Task: estimate the HISS result for cubic Mn3Ga in Fm-3m (remark: doubtful).
Answer: volume 16.5 Å³ per atom

Task: estimate the HSE result for Cu4AgSn in #5.
Answer: computed band gap 0.00 eV

Q: What does optB88-vdW give for Sr3Al3Si2NbO14 in #150 (remark: doubtful)?
A: The electron effective mass is 2.51 m_0.

Task: estimate the PBEsol+DMFT result for MoPd4Ag in Pmmm (-1.2% biaxial strain in the (010) plane).
Answer: largest local d moment surviving at long times in the paramagnet 0.230 μ_B, maximum instantaneous local moment of a d shell 1.849 μ_B and quasiparticle mass enhancement 1.135

Task: estimate the PET-MAD-S 1.6 (machine-learned potential) result for W2S2TeSe in Imm2.
Answer: volume 20.9 Å³ per atom

Q: What does BLYP give for Mn2Co3Zn in #164 (remark: doubtful: it includes the strain energy of another functional's geometry)?
A: The formation energy is -0.05 eV/atom.

Task: estimate the SevenNet-0 (machine-learned potential) result for Ti8Pt in #139 (remark: doubtful: it relaxed to a cell whose proportions differ from the given one's by over 8%).
Answer: second-order elastic constant C44 24.48 GPa, ν_H 0.437, polycrystalline P-wave velocity 4.762 km/s, aggregate shear-wave velocity V_S 1.593 km/s and Θ_D (elastic) 211.4 K

Q: What does GGA-PBEsol give for YPt5As in #123?
A: The formation energy is -0.72 eV/atom.